Simulation summary

gaseous In(hmds) (name: (bis(trimethylsilyl)amido)indium) was studied in binary-encounter-Bethe (BEB) theory on Hartree-Fock orbitals with an ωB97M-V threshold (remark: this method missed its lab check), where its maximum total ionisation cross section by electron impact equals 29.4 Å².
Within HSE06 hybrid DFT, a Ga vacancy near the Al₂O₃/In₀.₅Ga₀.₅As(001) (As-terminated) interface (5.4 Å into the In0.5Ga0.5As from interface 1, the upper As-terminated (001) face of In0.5Ga0.5As against Al2O3, at a site bonded to 4 As) (remark: one site in one model; the defect moves or rebonds away from this site; this method missed its lab check) is found to have an isotropic In-115 hyperfine coupling constant of the atom with the largest spin density, charge state +2 of 1750.4 MHz.